Calculated properties

[mBJ] orthorhombic In5Ga3N8 (space group C222): median energy of the optical transitions = 6.583 eV
[DFT (PBEsol)] rhombohedral CaNiF6 (space group R-3), +3.6% biaxial strain in the (11-20) plane, other dimensions held: median energy of the optical transitions = 4.800 eV, energy relative to the unstrained cell = 4.498 meV/atom, mean in-plane stress, positive in tension = 2.221 GPa
[PBEsol+U] stannite Ag2ZnSnS4: median energy of the optical transitions = 4.085 eV
[DFT (r2SCAN)] SiC2N4 (space group Pn-3m), +3.6% biaxial strain in the (111) plane: median energy of the optical transitions = 6.905 eV, mean in-plane stress, positive in tension = 2.661 GPa
[DFT (r2SCAN)] LiSbS2 (space group Pnma), at 3 GPa: median energy of the optical transitions = 4.551 eV
[rev-vdW-DF2] rhombohedral PtN2O2 (space group R-3m), -1.2% uniaxial strain along [1-100]: median energy of the optical transitions = 4.743 eV, energy relative to the unstrained cell = 1.175 meV/atom, uniaxial stress, positive in tension = -2.122 GPa
[RS-DDH] orthorhombic SiS2, -1.5% biaxial strain in the (010) plane (remark: doubtful: the result may owe much to the strain of another method's geometry): median energy of the optical transitions = 9.629 eV
[G0W0+BSE] tetragonal Mg2Zn2SeTe3 (space group P-4m2): median energy of the optical transitions = 5.316 eV